Crystal & Theory & Segregation energy E$_{seg}$ from the bulk [eV] & Change in electron barrier height (ΔΦ$_{B}$,n) [eV] & ΔV on dopant incorporation [Å3] \\
\hline
silicon contacted by amorphous Ni$_{0.50}$Si$_{0.50}$ (sample 2) with Sn in place of Si at site 1 of plane 4 (4 neighboring Si atoms) & r2SCAN (VASP, relaxed) & 0.173 & -0.0303 & 7.84 \\
Si$_{0.5}$Ge$_{0.5}$ contacted by amorphous Ti$_{0.50}$(Si,Ge)0.50 (wide sample 1) with the Si atom at site 1 of plane 2 (first neighbours: 3 Ge, 1 Si) replaced by As & r2SCAN (VASP, relaxed) & -0.975 & -0.177 & 1.84 \\